Relaxed structures from a DFT study of these cases:
- an O vacancy with added S near the interface of amorphous HfO2 on amorphous InGaZnO4
- an O vacancy near the interface of amorphous HfO2 on amorphous InGaZnO4

They can include metastable forms and reference structures, such as a clean host or a free molecule. Learned potentials proposed many of the starting structures, and made any amorphous part.

A periodic cell (Ga20Hf40In20O159SZn20, charge +2, net moment 2 μB), relaxed in r2SCAN:
260
Lattice="11 0 0 0 11 0 0 0 26.3517" pbc="T T T"
O 7.857 0.993 0.103
O 6.072 8.398 0.121
In 1.724 9.329 0.214
O 5.186 0.102 0.474
O 4.371 5.721 0.451
Ga 0.888 4.368 0.732
O 3.432 8.278 0.683
In 9.515 2.211 0.888
O 10.383 5.623 0.892
Zn 5.207 2.055 0.986
O 0.209 7.993 1.127
Zn 6.952 7.461 1.601
O 7.598 9.82 1.579
O 7.177 5.418 1.711
In 4.829 9.578 1.812
In 9.727 9.613 1.842
In 1.895 1.076 1.919
O 0.789 10.312 1.861
Zn 7.243 0.637 2.018
O 0.782 2.88 2.008
O 1.835 5.398 2.018
O 3.677 2.184 2.209
Ga 9.004 5.54 2.228
In 3.641 6.607 2.221
O 6.682 2.447 2.285
O 8.764 7.503 2.259
Ga 0.661 6.82 2.489
O 9.241 0.857 2.616
O 9.243 3.692 2.638
O 5.354 7.776 2.79
Zn 2.956 3.797 2.92
O 3.251 10.485 2.867
Zn 6.213 4.203 2.967
O 2.003 7.856 3.158
O 5.906 10.954 3.355
O 4.517 4.898 3.486
O 10.434 5.987 3.632
Ga 1.665 9.652 3.583
Zn 4.253 0.986 3.727
In 0.119 3.905 3.792
Zn 8.235 2.475 3.888
O 10.314 9.329 3.911
O 1.249 0.655 4.088
O 7.634 6.052 4.507
In 9.113 7.655 4.517
In 10.224 0.398 4.595
O 2 4.022 4.61
In 5.776 7.226 4.765
Ga 6.869 10.435 4.824
O 6.777 3.319 4.957
O 3.68 6.834 4.996
O 7.282 8.701 4.965
O 8.203 0.722 5.214
O 10.171 2.677 5.156
O 3.766 1.81 5.395
O 2.121 9.498 5.443
In 3.646 4.816 5.59
Ga 7.268 4.851 5.852
In 2.054 0.665 6.087
Zn 5.479 2.191 6.058
Ga 3.032 8.067 6.147
O 5.991 0.152 6.288
O 5.632 5.589 6.349
O 9.939 7.583 6.454
O 0.011 10.803 6.495
O 4.794 8.533 6.708
Zn 0.403 8.864 6.774
Ga 10.619 3.123 6.904
Ga 7.797 1.004 7.087
O 0.129 4.84 7.293
O 8.393 4.918 7.295
O 1.851 7.524 7.423
Ga 9.795 6.142 7.548
Ga 4.929 10.206 7.477
O 1.018 2.002 7.565
O 3.221 4.436 7.643
O 9.234 2.187 7.745
O 6.523 2.288 7.694
Zn 5.673 7.041 7.689
O 3.208 10.85 7.749
O 8.559 10.63 8.04
Zn 1.723 5.72 8.092
In 10.468 0.479 8.461
O 7.308 7.296 8.642
Zn 2.266 2.768 8.753
O 0.662 9.632 8.83
In 7.816 3.557 8.882
O 5.878 10.49 8.99
O 4.601 6.526 9.198
In 7.654 9.226 9.224
Ga 4.321 4.633 9.267
O 10.432 6.706 9.257
Ga 2.439 10.109 9.279
Zn 5.587 1.438 9.439
O 4.033 2.747 9.544
O 9.461 4.038 10.036
O 6.167 4.548 9.998
O 2.487 5.539 10.018
Ga 10.993 8.352 10.004
O 3.721 9.005 10.003
O 7.256 2.097 10.341
O 2.048 0.405 10.468
O 10.053 0.964 10.494
In 6.398 6.671 10.543
Ga 3.252 7.244 10.502
O 9.365 9.031 10.531
O 1.428 2.962 10.628
Ga 9.761 5.703 10.705
O 6.562 8.822 11.035
O 1.468 7.971 11.089
O 5.036 0.71 11.238
Ga 5.003 9.867 11.156
In 8.184 0.686 11.491
In 3.292 1.827 11.488
In 10.496 2.861 11.486
Ga 1.863 4.553 11.497
O 8.289 6.432 11.487
Zn 0.59 0.125 11.643
Zn 6.583 3.307 11.778
O 0.147 5.197 11.83
O 4.575 6.774 11.827
O 3.532 3.953 12.057
In 8.789 8.387 12.506
O 10.98 9.648 12.67
Ga 4.362 5.32 12.917
O 4.438 9.477 12.882
O 10.812 1.381 13.045
O 7.437 1.986 13.046
Ga 1.058 8.155 12.986
O 8.118 10.412 13.054
O 6.051 4.544 13.152
O 2.646 0.979 13.301
S 9.105 3.921 13.374
O 2.143 6.53 13.401
O 10.461 7.209 13.362
O 1.243 3.731 13.529
Zn 7.657 5.74 13.604
Zn 5.696 8.372 13.704
O 7.356 7.591 13.759
Zn 10.069 10.692 13.99
Hf 0.413 5.519 14.07
Zn 3.307 10.303 14.151
Hf 1.326 1.961 14.444
O 1.895 8.75 14.651
Hf 7.227 0.878 14.756
O 4.251 5.489 14.771
O 5.49 2.188 15.204
Hf 3.066 7.138 15.316
Hf 5.643 4.169 15.407
O 0.489 0.168 15.491
O 4.796 8.166 15.455
O 8.776 10.765 15.481
O 7.393 5.023 15.554
O 10.198 5.719 15.73
O 8.277 2.24 15.831
O 1.677 5.624 15.8
O 5.876 10.732 15.769
O 2.733 2.461 15.896
O 10.966 2.668 15.929
O 3.122 10.668 16.054
Hf 9.121 4.104 16.258
Hf 9.864 1.039 16.597
Hf 4.381 1.137 16.607
Hf 1.273 9.653 16.694
O 7.514 7.734 16.93
Hf 5.969 9.026 17
O 2.381 7.813 17.145
O 10.731 8.117 17.055
O 5.419 4.348 17.363
Hf 0.523 6.278 17.364
Hf 1.683 3.22 17.507
O 10.826 4.241 17.679
O 10.298 10.482 17.838
O 5.822 1.484 18.038
O 8.277 4.554 17.995
O 5.118 7.461 18.068
Hf 8.984 8.623 18.13
Hf 6.729 6.062 18.187
O 3.412 2.234 18.306
O 7.487 10.01 18.293
O 9.266 1.874 18.353
O 2.072 10.207 18.392
O 2.053 5.076 18.513
O 4.842 10.043 18.488
O 0.936 1.857 18.699
Hf 3.489 8.485 19.038
Hf 5.192 3.209 19.16
Hf 9.787 3.673 19.347
O 10.572 6.118 19.306
O 8.108 7.119 19.275
Hf 6.251 0.229 19.684
Hf 9.821 0.341 19.694
Hf 2.542 0.769 19.728
O 1.658 7.732 19.725
O 5.816 5.265 19.765
O 9.969 8.992 19.945
O 6.806 2.489 20.189
Hf 1.361 5.726 20.329
O 4.539 1.242 20.394
O 8.637 4.713 20.578
O 2.97 9.886 20.637
O 8.109 0.018 20.694
O 0.573 0.131 20.702
O 0.391 3.998 20.716
O 4.238 7.592 20.703
O 9.708 2.111 20.816
O 4.13 3.808 20.795
Hf 9.247 6.627 20.948
Hf 0.795 9.061 21.061
O 2.26 1.988 21.385
O 5.967 9.926 21.451
Hf 4.646 5.706 21.594
Hf 7.464 3.549 21.76
O 0.14 7.016 21.754
Hf 0.386 2.237 21.913
O 7.908 7.815 21.868
O 2.51 5.883 21.971
Hf 4.098 2.317 22.321
O 6.49 5.214 22.316
Hf 4.178 9.197 22.274
Hf 7.886 9.765 22.342
O 2.075 8.645 22.632
O 10.045 9.58 22.563
O 3.993 0.207 22.85
O 6.131 2.395 22.904
O 8.944 5.648 22.889
O 5.084 7.386 23.127
O 4.141 4.278 23.214
O 8.657 2.93 23.28
Hf 1.521 6.909 23.438
O 0.605 0.817 23.489
O 0.383 3.408 23.544
Hf 7.235 6.725 23.58
O 8.481 0.143 23.995
O 7.264 8.771 24.099
O 3.244 2.123 24.302
Hf 9.677 4.419 24.375
Hf 10.37 10.431 24.374
O 3.945 9.26 24.543
O 6.095 0.296 24.569
Hf 7.276 1.984 24.577
O 0.075 6.028 24.618
O 2.949 6.317 24.704
Hf 4.096 0.241 24.867
O 5.886 5.824 24.909
O 0.566 8.652 24.894
Hf 1.19 2.071 25.035
Hf 3.999 4.344 25.176
O 8.469 6.326 25.293
Hf 4.56 7.402 25.333
O 5.576 3.059 25.719
O 8.256 3.543 25.682
Hf 7.237 10.009 25.759
O 10.752 0.827 25.939
O 10.758 3.371 25.946
Hf 10.135 7.283 25.884
O 9.264 9.274 25.942
O 2.27 3.691 26.034
O 2.365 0.407 26.126
Zn 6.862 4.81 26.254

A periodic cell (Ga20Hf40In20O159SZn20, charge +4), relaxed in r2SCAN:
260
Lattice="11 0 0 0 11 0 0 0 26.3517" pbc="T T T"
O 7.892 0.985 0.01
O 6.095 8.354 0.077
In 1.746 9.276 0.243
O 5.205 0.066 0.439
O 4.476 5.647 0.451
Ga 0.893 4.339 0.701
O 3.469 8.23 0.673
O 10.355 5.554 0.848
In 9.486 2.169 0.881
Zn 5.269 2.005 1.009
O 0.24 7.926 1.163
O 7.637 9.76 1.524
Zn 7.019 7.549 1.622
O 7.201 5.454 1.768
In 4.842 9.592 1.812
In 1.912 1.048 1.9
O 1.859 5.412 1.939
In 9.727 9.587 1.872
O 0.797 10.273 1.85
O 0.847 2.885 1.999
Zn 7.298 0.589 2.058
O 3.695 2.173 2.172
Ga 9.038 5.516 2.208
In 3.695 6.567 2.177
O 6.693 2.434 2.325
O 8.808 7.468 2.356
O 9.302 0.815 2.601
O 9.256 3.662 2.63
Ga 0.722 6.796 2.552
O 5.361 7.796 2.767
O 3.238 10.488 2.819
Zn 2.912 3.775 2.853
Zn 6.181 4.201 2.928
O 2.085 7.796 3.247
O 5.862 10.918 3.404
O 4.479 4.878 3.462
O 10.461 5.942 3.644
Ga 1.665 9.628 3.556
Zn 4.261 1.012 3.704
In 0.113 3.857 3.772
Zn 8.185 2.521 3.872
O 10.436 9.314 3.932
O 1.269 0.715 4.05
In 9.162 7.644 4.527
In 10.256 0.424 4.557
O 1.987 4.052 4.565
In 5.851 7.473 4.737
O 7.48 6.167 4.768
Ga 6.91 10.536 4.826
O 7.412 8.83 4.944
O 6.767 3.375 4.981
O 8.247 0.804 5.225
O 10.178 2.693 5.18
O 3.937 6.78 5.192
O 3.817 1.907 5.381
O 2.255 9.577 5.366
In 3.679 4.711 5.522
In 2.102 0.707 6.011
Ga 7.175 4.853 5.994
Zn 5.548 2.198 6.054
Ga 3.106 8.132 6.077
O 6.083 0.189 6.357
O 0.056 10.799 6.449
O 9.952 7.615 6.46
O 4.873 8.614 6.714
Zn 0.423 8.889 6.719
Ga 10.668 3.189 6.886
O 5.561 5.15 6.923
Ga 7.885 1.041 7.101
O 0.151 4.904 7.328
O 8.458 4.93 7.293
O 1.879 7.644 7.311
O 1.067 2.023 7.486
Ga 4.982 10.277 7.515
O 3.127 4.488 7.572
Ga 9.81 6.189 7.563
O 6.597 2.298 7.715
Zn 5.605 7.077 7.655
O 3.261 10.904 7.681
O 9.335 2.215 7.806
Zn 1.754 5.856 7.968
O 8.612 10.694 8.124
In 10.579 0.505 8.402
Zn 2.394 2.874 8.533
O 7.254 7.353 8.603
Ga 4.715 4.613 8.718
O 0.698 9.698 8.832
In 7.875 3.578 8.855
O 5.871 10.547 9.101
O 4.577 6.485 9.217
In 7.66 9.247 9.209
Ga 2.471 10.206 9.207
O 10.339 6.931 9.277
O 4.16 2.877 9.401
Zn 5.699 1.54 9.464
O 9.513 4.257 9.887
O 6.285 4.553 9.867
O 2.119 6.081 9.902
O 3.757 9.105 9.951
Ga 10.984 8.524 10.077
O 2.164 0.626 10.271
O 1.452 3.268 10.292
O 7.465 2.057 10.358
In 6.391 6.612 10.473
Ga 3.281 7.387 10.458
O 10.308 0.923 10.558
O 9.331 9.226 10.63
Ga 9.748 5.868 10.678
In 10.558 2.926 10.992
O 6.547 8.828 11.058
Ga 5.041 10.052 11.074
Ga 1.749 4.88 11.163
O 1.45 8.3 11.193
O 5.037 0.932 11.291
In 3.288 2.117 11.329
In 8.429 0.561 11.46
O 8.242 6.445 11.456
Zn 0.98 0.25 11.706
Zn 6.624 3.047 11.866
O 0.072 5.303 11.896
O 4.583 6.822 11.857
O 3.125 4.154 12.123
In 8.465 8.325 12.409
Ga 4.353 5.269 12.821
O 4.366 9.583 12.758
O 2.053 1.47 12.912
O 0.206 10.037 12.858
O 7.685 1.875 13.006
O 5.858 4.25 13.106
Ga 1.068 8.427 13.051
O 8.104 10.341 13.074
O 2.031 6.722 13.423
O 10.357 7.558 13.423
Zn 5.426 8.128 13.363
S 10.04 2.961 13.469
O 10.363 1.478 13.839
O 7.138 7.601 13.793
O 0.404 3.678 13.934
Hf 0.239 5.809 14.009
Zn 9.871 10.32 14.13
Zn 3.94 10.108 14.508
Hf 7.196 0.842 14.651
O 4.181 5.54 14.689
Hf 1.502 1.516 14.805
O 5.55 2.159 14.946
O 1.827 8.787 14.861
O 9.565 5.539 15.141
Zn 8.016 6.734 15.157
Hf 5.546 4.151 15.263
Hf 2.961 7.113 15.292
O 4.625 8.32 15.33
O 2.955 0.27 15.624
O 8.578 10.637 15.577
O 0.306 10.911 15.602
O 5.688 10.748 15.694
O 8.272 2.223 15.774
O 2.692 2.777 15.846
O 1.305 5.881 15.787
O 7.112 5.093 15.993
O 0.128 2.366 16.235
Hf 9.091 4.013 16.347
Hf 4.438 1.47 16.544
Hf 9.742 0.928 16.62
O 7.637 7.759 16.799
Hf 1.108 9.473 16.753
Hf 5.968 9.045 16.958
O 4.979 3.627 17.1
O 2.429 7.735 17.209
O 10.674 8.01 17.158
O 10.831 4.411 17.482
Hf 1.616 3.18 17.578
Hf 0.78 6.368 17.742
O 5.194 7.35 17.874
O 5.775 1.308 18.027
O 10.166 10.437 17.981
O 8.344 4.519 18.064
Hf 6.794 5.983 18.137
O 2.083 10.245 18.235
O 3.26 2.044 18.291
O 9.27 1.976 18.309
Hf 8.956 8.605 18.259
O 7.389 9.907 18.279
O 4.848 9.851 18.489
O 2.092 4.964 18.613
O 0.791 1.993 18.971
Hf 3.536 8.351 19.028
Hf 5.116 3.033 19.168
O 8.052 7.033 19.243
Hf 9.917 3.777 19.382
O 10.597 5.897 19.414
O 5.788 4.997 19.485
O 1.594 7.55 19.59
Hf 6.24 0.116 19.71
Hf 9.835 0.552 19.714
Hf 2.494 0.678 19.748
O 9.986 8.564 20.015
O 6.775 2.304 20.162
O 4.488 1.152 20.357
O 8.647 4.67 20.589
Hf 1.456 5.636 20.55
O 4.242 7.387 20.608
O 2.953 9.747 20.554
O 8.19 10.894 20.613
O 0.529 0.005 20.662
O 4.088 3.741 20.803
O 9.637 2.208 20.893
O 0.448 3.978 20.857
Hf 9.282 6.595 20.993
Hf 0.731 8.962 21.11
O 2.25 1.875 21.431
O 5.984 9.861 21.421
Hf 7.521 3.38 21.708
Hf 4.674 5.584 21.656
O 0.228 6.886 21.808
O 7.884 7.759 21.828
Hf 0.398 2.208 21.98
O 2.591 5.85 22.127
O 6.553 5.117 22.207
Hf 4.105 2.234 22.343
Hf 4.166 9.134 22.28
Hf 7.909 9.697 22.35
O 10.125 9.44 22.534
O 2.097 8.593 22.6
O 4.017 0.113 22.822
O 6.138 2.316 22.846
O 9.005 5.66 22.903
O 5.091 7.314 23.076
O 4.193 4.2 23.236
O 8.637 2.917 23.337
O 0.617 0.756 23.477
O 0.405 3.356 23.58
Hf 7.265 6.664 23.551
Hf 1.549 6.91 23.575
O 8.541 0.034 23.914
O 7.288 8.7 24.073
O 3.259 2.024 24.282
Hf 9.669 4.39 24.43
Hf 10.388 10.367 24.38
O 6.133 0.241 24.536
O 3.967 9.186 24.498
Hf 7.228 1.998 24.636
O 0.105 5.961 24.661
O 2.983 6.267 24.775
Hf 4.133 0.171 24.869
O 5.915 5.763 24.856
O 0.634 8.557 24.898
Hf 1.212 1.988 25.053
Hf 4.031 4.297 25.207
O 8.483 6.289 25.29
Hf 4.625 7.367 25.329
O 5.577 2.97 25.686
O 8.24 3.568 25.73
Hf 7.285 9.977 25.765
O 10.787 0.734 25.923
Hf 10.159 7.238 25.909
O 9.312 9.209 25.903
O 10.76 3.284 25.951
O 2.283 3.637 26.009
O 2.395 0.336 26.112
Zn 6.914 4.907 26.293

A periodic cell (Ga20Hf40In20O159SZn20, charge +1, net moment 1 μB), relaxed in r2SCAN:
260
Lattice="11 0 0 0 11 0 0 0 26.3517" pbc="T T T"
O 7.872 1.031 0.018
O 6.094 8.393 0.066
In 1.75 9.332 0.233
O 5.202 0.076 0.447
O 4.411 5.718 0.463
Ga 0.892 4.372 0.73
O 3.469 8.29 0.692
In 9.474 2.216 0.889
O 10.394 5.62 0.921
Zn 5.281 2.014 0.996
O 0.252 7.998 1.117
O 7.634 9.791 1.527
Zn 7.042 7.563 1.589
O 7.221 5.473 1.708
In 4.864 9.602 1.842
In 9.732 9.644 1.847
O 0.791 10.331 1.841
In 1.92 1.079 1.939
O 0.852 2.91 2.023
O 1.885 5.429 1.957
Zn 7.305 0.604 2.086
O 3.722 2.172 2.191
In 3.674 6.638 2.241
O 6.71 2.449 2.31
Ga 9.02 5.545 2.295
O 8.857 7.511 2.272
Ga 0.688 6.807 2.472
O 9.305 0.853 2.599
O 9.265 3.683 2.669
Zn 2.962 3.801 2.841
Zn 6.214 4.217 2.844
O 5.417 7.787 2.756
O 3.239 10.484 2.845
O 2.011 7.862 3.155
O 4.548 4.899 3.422
O 5.879 10.901 3.404
O 10.504 5.97 3.65
Ga 1.642 9.654 3.577
Zn 4.268 0.981 3.733
In 0.153 3.89 3.821
Zn 8.187 2.489 3.882
O 10.409 9.352 3.909
O 1.275 0.677 4.085
O 7.75 6.023 4.448
In 9.197 7.669 4.49
In 10.246 0.432 4.588
O 2.062 4.05 4.552
In 5.882 7.23 4.711
Ga 6.884 10.425 4.84
O 3.771 6.884 4.908
O 6.793 3.289 5.047
O 7.363 8.702 4.962
O 8.22 0.722 5.198
O 10.222 2.649 5.176
O 3.801 1.782 5.408
O 2.159 9.513 5.429
In 3.74 4.846 5.476
Ga 7.343 4.856 5.82
In 2.085 0.671 6.081
Zn 5.48 2.197 6.13
Ga 3.103 8.081 6.09
O 6.057 0.145 6.337
O 5.731 5.669 6.263
O 9.996 7.59 6.421
O 0.037 10.787 6.475
O 4.837 8.565 6.701
Zn 0.479 8.855 6.713
Ga 10.642 3.095 6.929
Ga 7.806 0.99 7.082
O 0.2 4.818 7.165
O 8.463 4.893 7.265
O 1.909 7.497 7.34
O 3.38 4.49 7.484
Ga 9.874 6.107 7.455
Ga 4.985 10.209 7.521
O 1.029 1.963 7.599
O 9.235 2.158 7.735
Zn 5.691 7.049 7.653
O 3.268 10.87 7.74
O 6.524 2.234 7.789
Zn 1.816 5.65 7.929
O 8.569 10.602 8.027
In 10.47 0.437 8.432
O 7.323 7.267 8.618
O 0.743 9.644 8.812
In 7.833 3.55 8.898
Zn 2.192 2.339 9.032
Ga 4.327 4.606 9.116
O 10.53 6.678 9.141
O 5.92 10.457 9.062
O 4.604 6.559 9.161
In 7.698 9.172 9.2
Ga 2.499 10.131 9.264
Zn 5.646 1.493 9.525
O 3.992 2.768 9.59
O 6.147 4.548 9.776
O 9.604 4.025 9.86
O 2.519 5.487 9.881
Ga 0.077 8.307 9.911
O 3.733 9.007 10.011
O 2.142 0.576 10.311
Ga 3.283 7.204 10.43
O 9.445 8.928 10.448
O 10.092 0.94 10.47
O 7.357 2.141 10.488
In 6.391 6.567 10.487
Ga 9.842 5.683 10.559
O 1.321 2.936 10.744
O 1.518 7.884 11.008
O 6.6 8.748 11.048
Ga 5.045 9.848 11.118
O 5.01 0.69 11.215
Ga 1.807 4.608 11.339
O 8.316 6.276 11.337
In 8.232 0.548 11.506
In 10.368 2.88 11.484
Zn 0.688 0.3 11.562
In 3.388 1.909 11.598
O 0.186 5.327 11.79
O 4.581 6.683 11.81
Zn 6.831 3.163 12.117
O 3.324 3.98 12.159
In 8.653 8.156 12.325
O 0.48 9.867 12.704
O 4.391 9.472 12.842
Ga 4.361 5.243 12.925
Ga 1.111 8.189 12.896
O 8.492 10.129 12.888
O 10.671 1.441 13.078
O 7.138 1.46 13.076
S 8.862 4.038 13.12
O 2.56 1.068 13.316
O 5.853 4.242 13.316
O 10.431 7.394 13.302
O 2.079 6.594 13.425
O 1.014 3.797 13.717
O 7.251 7.513 13.707
Zn 5.599 8.316 13.674
Zn 10.095 10.595 13.888
Hf 0.28 5.627 14.024
Zn 3.19 10.327 14.048
Hf 1.171 2.007 14.458
O 1.876 8.758 14.723
O 4.125 5.466 14.794
Hf 7.013 0.964 14.93
Zn 8.137 6.817 15.178
O 5.34 2.225 15.34
Hf 2.993 7.129 15.303
Hf 5.571 4.219 15.428
O 9.786 5.762 15.449
O 0.322 0.144 15.521
O 4.767 8.115 15.461
O 8.598 10.828 15.451
O 8.156 2.376 15.828
O 1.406 5.846 15.848
O 5.69 10.717 15.823
O 7.222 5.178 15.928
O 2.574 2.46 15.959
O 10.835 2.652 16.006
O 3.01 10.702 15.98
Hf 9.099 4.118 16.368
Hf 9.709 1.026 16.573
Hf 1.295 9.684 16.617
Hf 4.224 1.145 16.668
O 7.592 7.827 16.789
Hf 5.904 9.031 16.997
O 10.714 8.147 17.139
O 2.438 7.84 17.197
O 5.246 4.288 17.431
Hf 1.586 3.248 17.559
O 10.838 4.441 17.588
Hf 0.745 6.488 17.683
O 10.053 10.544 17.939
O 5.731 1.451 18.05
O 8.305 4.564 18.112
O 5.162 7.437 18.088
Hf 6.673 5.956 18.193
Hf 8.942 8.659 18.208
O 9.249 2.052 18.31
O 7.331 9.939 18.325
O 3.292 2.19 18.352
O 1.957 10.297 18.356
O 4.727 10.027 18.456
O 2.096 5.041 18.617
O 0.794 1.984 18.848
Hf 3.486 8.458 19.061
Hf 5.103 3.166 19.192
O 8.062 7.077 19.209
Hf 9.865 3.842 19.388
O 10.591 5.992 19.42
O 1.588 7.633 19.604
Hf 6.206 0.219 19.695
Hf 9.794 0.594 19.68
Hf 2.469 0.757 19.774
O 5.838 5.164 19.797
O 9.959 8.682 20.001
O 6.75 2.41 20.175
O 4.467 1.221 20.402
Hf 1.429 5.685 20.504
O 8.647 4.76 20.644
O 2.911 9.844 20.604
O 8.145 10.997 20.623
O 0.486 0.112 20.695
O 4.203 7.541 20.696
O 4.051 3.814 20.828
O 0.446 4.007 20.834
O 9.63 2.262 20.864
Hf 9.253 6.701 20.96
Hf 0.72 9.04 21.085
O 2.213 1.951 21.442
O 5.954 9.942 21.43
Hf 7.468 3.496 21.714
Hf 4.676 5.675 21.66
O 0.2 6.976 21.797
O 7.838 7.832 21.828
Hf 0.351 2.25 21.979
O 2.565 5.917 22.096
Hf 4.081 2.302 22.349
O 6.53 5.185 22.334
Hf 4.147 9.186 22.292
Hf 7.875 9.775 22.331
O 10.084 9.519 22.534
O 2.064 8.665 22.612
O 3.988 0.177 22.843
O 6.117 2.375 22.861
O 8.997 5.765 22.931
O 5.091 7.392 23.115
O 8.633 2.985 23.292
O 4.17 4.266 23.251
O 0.605 0.811 23.491
Hf 1.519 6.968 23.544
O 0.378 3.409 23.585
Hf 7.254 6.744 23.582
O 8.521 0.146 23.904
O 7.305 8.787 24.078
O 3.237 2.085 24.293
Hf 9.668 4.445 24.399
Hf 10.361 10.422 24.371
O 6.112 0.291 24.54
O 3.928 9.246 24.526
Hf 7.252 2.019 24.6
O 0.088 6.019 24.673
O 2.953 6.327 24.755
Hf 4.114 0.229 24.874
O 5.892 5.83 24.891
O 0.605 8.624 24.89
Hf 1.195 2.044 25.066
Hf 4.026 4.351 25.221
O 8.463 6.331 25.329
Hf 4.584 7.411 25.359
O 5.572 3.019 25.696
O 8.249 3.588 25.69
Hf 7.257 10.03 25.778
O 10.759 0.796 25.923
Hf 10.14 7.288 25.923
O 9.293 9.271 25.897
O 10.75 3.351 25.969
O 2.276 3.682 26.023
O 2.381 0.404 26.125
Zn 6.941 4.933 26.248
